Calculated properties

K2InCl5 (space group C2) / r²SCAN / lowest zone-centre optic mode frequency (negative when imaginary) 53.76 1/cm
HfTa2NbC4 (space group Pmm2) / DFT-LDA / average DOS within approximately ±0.2 eV of the Fermi level 0.322 states/eV per atom
CsK4CuO2S (space group P4/mmm) / HISS+SOC / CBM effective mass 0.79 m0
Fe2Zn2OSe3 (space group C222), cell parameters taken from Fe2Zn2OTe3 / HISS (remark: doubtful: it relaxed to a cell whose proportions differ from the given one's by over 8%) / net magnetization 0.00 μB per atom
LiZrPtGa (space group F-43m), +3% (001) biaxial strain / GGA-PBEsol / lowest zone-centre optic mode frequency (negative when imaginary) 144.7 1/cm
Sr2ScAuO6 (space group Fm-3m) / Hartree-Fock / mean atomic volume 13.0 Å^3/atom
Pt3SeS3Te2 (space group P3m1), +2.4% (0001) biaxial strain / rVV10 / lowest zone-centre optic mode frequency (negative when imaginary) 30.91 1/cm
InGaSSe2 (space group Cc) / optB86b-vdW (remark: doubtful: it includes the strain energy of another functional's geometry) / alloy formation enthalpy from the I41md parent compounds In2SSe2 and Ga2SSe2 -2.868 meV per atom
BeZn3Te4 (space group P-4m2), -1.2% (100) biaxial strain / SevenNet-l3i5 (machine-learned potential) / mean atomic volume 27.5 Å^3/atom
Cd2BiSbO6 (space group R-3) / HSE / calculated lowest direct bandgap 3.125 eV
InAl3N3As (space group P3m1) / GGA-PBEsol / average DOS within approximately ±0.2 eV of the Fermi level 0.126 states/eV per atom
ZnInAsTe (space group R3m) / r²SCAN / CBM effective mass 0.05 m0
K2CsNbO4 (space group I-4) / MACE-MPA-0 (machine-learned potential) / B_0 29 GPa
ordered Mg0.5Cd1.5Rh2Ge (space group Cm) / PET-OMat-S (machine-learned potential) / B_0 100 GPa
Al5P4Sb (space group I-4) / GFN1-xTB (tight binding) / C44 44.43 GPa / Poisson's ratio (Hill) 0.287 / H_V (empirical estimate) 5.122 GPa / longitudinal acoustic velocity (polycrystalline average) 6.268 km/s / transverse elastic wave velocity in the polycrystal 3.425 km/s / Debye temperature (elastic) 406.7 K
Sn3S5Se (space group P3m1) / HISS / calculated lowest direct bandgap 0.901 eV